Computed values

## Sn3Pt2S10 in C2/m, sheet, 1 layer
rVV10 results
ionization potential: 6.53 eV

## TiPd2Sn in I4/mmm, (100) surface, 8.5 Å film
DFT-HSE06 results
vacuum work function: 4.41 eV

## 2H-tungsten ditelluride, Mn_W, 1 of 8 replaced
rVV10 results
net spin magnetization integrated over the cell: 1 μ_B
largest atomic spin magnetic moment: 1.870 μ_B

## Th3P4-type zirconium(IV) nitride, Mn_Zr, 1 of 12 replaced
DFT (LDA) results
remark: doubtful: the moment doesn't fit the electron count, so bands are partly filled on this k-mesh
net spin magnetization integrated over the cell: 3.23 μ_B
largest atomic spin magnetic moment: 3.090 μ_B

## H2CuFe2As2O10 in P-1, neutral O vacancy (next to 1 H), 34-atom cell
DFT-PBEsol results
remark: not the ground state; doubtful
net spin magnetization integrated over the cell: 18 μ_B
largest atomic spin magnetic moment: 3.837 μ_B

## YAgTe₂O₈ in I4̄, No. 82, vanadium incorporated on the Te sublattice (site 1 of 2), 1 of 8 replaced
DFT-r2SCAN results
cell parameter a: 5.230 Å
length of lattice vector c: 11.34 Å
doped-site bond distance d_avg, averaged over the 4 nearest neighbours: 1.740 Å
ΔV/V (per-atom volumes): -1.839 %

## Ca5Pd4Ag in P4/mmm, (101) surface, 10.3 Å film
DFT-r2SCAN results
γ_surf: 1.17 J/m2

## Hg2SeTe in P-4m2, (100) surface, 15.7 Å film
DFT-HSE06 results
conduction band minimum below the vacuum level: 4.73 eV

## SrAu₄Sb in F4̄3m, No. 216, neutral v_Sr, 24-atom supercell, elemental reference states
DFT-r2SCAN results
defect formation energy: 3.32 eV

## zirconium disulfide (ZrS₂) in R3̄m, No. 166, isolated sheet, 5 monolayers
r2SCAN+D3(BJ) results
cleavage energy: 0.34 J/m2

## BeZnSi2P4 in I-4, Cd substituting for Zn, 1 in 5
DFT-r2SCAN results
cell parameter a: 5.265 Å
length of lattice vector c: 10.37 Å
doped-site bond distance d_avg, averaged over the 4 nearest neighbours: 2.485 Å
ΔV/V (per-atom volumes): 1.244 %

## titanium disilicide (TiSi₂) in P3₂12, No. 153, Ni_Si, 1 of 18 replaced
DFT-PBEsol results
substitution energy E_sub: 1.57 eV

## Ba₄Ag₂N, (010) slab, about 12 Å thick, orientation given in the ordered crystal's axes, with lead in place of the outermost barium
HISS results
calculated bandgap energy: 0.00 eV

## Ti₄Nb₃ in P2₁/m, No. 11, neutral v_Ti (site 1 of 4), 28-site supercell, μ_Nb at the Nb-rich limit
PET-OMAD-S (machine-learned potential) results
defect formation energy: 1.75 eV

## Ti₂Cu₃Al in P6₃/mmc, No. 194, (101̄0) surface plane, d_slab = 12.8 Å
r2SCAN+D3(BJ) results
vacuum work function: 3.96 eV

## La₂PtN₂ in I4/mmm, No. 139, P_N, 1 of 10 replaced
r2SCAN+rVV10 results
substitution energy E_sub: 1.11 eV

## BaAg₄Sb₂ in P4₂/mnm, No. 136, (100) surface plane, d_slab = 8.5 Å
DFT-r2SCAN results
vacuum work function: 4.12 eV

## Ta3WMo8 in P1, neutral Ta vacancy (site 1 of 3), 24-atom cell, from the pure elements
DFT-HSE06 results
remark: doubtful: it includes the strain energy of another functional's geometry
defect formation energy: 5.07 eV

## tin selenide (SnSe) in P2₁/m, No. 11, isolated sheet, 4 monolayers
DFT-PBEsol results
remark: doubtful: the cells may differ in a second way, such as a distortion that only some of them made, so their differences needn't come from the stated change
conduction-band effective mass: 0.14 m₀

## W₂Mo₂Ir₃Pt in Pmm2, No. 25, neutral v_Ir (site 3 of 3), 32-atom supercell, elemental reference states
r2SCAN+rVV10 results
defect formation energy: 3.84 eV

## NbVB in I4/mmm, No. 139, (001) surface plane, d_slab = 19.5 Å
DFT-PBEsol results
γ_surf: 3.37 J/m2

## SiSbSe3 in R-3, sheet, 2 layers
rVV10 results
cleavage energy: 0.36 J/m2

## WMoSe₄ in P6̄m2, No. 187, Fe_W, 1 of 4 replaced
rVV10 results
calculated occupied-unoccupied gap: 0.000 eV

## In₂AlPAs₂ in I4̄m2, No. 119, (100) surface plane, d_slab = 4.2 Å
DFT-r2SCAN results
conduction band minimum below the vacuum level: 3.52 eV

## tetragonal indium sulfide, Sb_S (site 1 of 3), 1 of 24 replaced
DFT-r2SCAN results
substitution energy E_sub: 2.87 eV

## La2Zn3GaGe4 in C222
DFT-PBEsol results
D(E) averaged from about 0.4 eV below to about 0.4 eV above E_F: 0.347 states/eV per atom

## Sc₆InN₇ in R3̄, No. 148, neutral v_Sc, 28-atom supercell, elemental reference states
DFT-HSE06 results
remark: doubtful: it includes the strain energy of another functional's geometry
defect formation energy: 10.99 eV

## Hf5S8Se2 in C2/m, sheet, 1 layer
HSE06+D3(BJ) results
remark: doubtful: it includes the strain energy of another functional's geometry
E_f: -1.67 eV per atom

## La₄CoTe₂ in I4/mmm, No. 139
DFT-r2SCAN results
D(E) averaged from about 0.2 eV below to about 0.2 eV above E_F: 0.728 states/eV per atom

## Hf₂Ni in I4/mcm, No. 140
PBEsol+DMFT results
largest screened d-shell local moment in the paramagnetic phase: 0.035 μ_B
largest unscreened (instantaneous) d-shell local moment: 1.043 μ_B
quasiparticle mass renormalization: 1.046

## Sn₃Si₃C₄Ge₂ in Cm, No. 8, neutral Ge_Sn (next to 4 C), calculated in a cell of 36 atoms
r2SCAN+rVV10 results
D(E) averaged from about 0.4 eV below to about 0.4 eV above E_F: 0.140 states/eV per atom

## SrPdF₆ in R3̄, No. 148, neutral Srᵢ, 32-atom supercell, elemental reference states
r2SCAN+rVV10 results
defect formation energy: -7.28 eV